Simulation summary

Crystal	Case	Method	Remark	Infrared intensity (per cell, field normal to the surface) [km/mol]
a-SiO<sub>2</sub> with 4.1 surface OH sites per nm²	band of the rock of CH2 bonded to C and N (mixed with the rock of CH3 bonded to C; the lower in wavenumber of 2 such; 2 modes per cell) at the reacting site before the step O-H* + (O)2Hf(NEtMe)2* → (O)3Hf(NEtMe)* + HNEtMe (earlier: Hf(NEtMe)4 binds at O-H and loses NEtMe as HNEtMe, then the grafted group loses NEtMe as HNEtMe to another O-H), A<sub>cell</sub> = 1.5 nm²	rev-vdW-DF2	not checked against measurements; one small patch, and a learned potential made the glass	0.2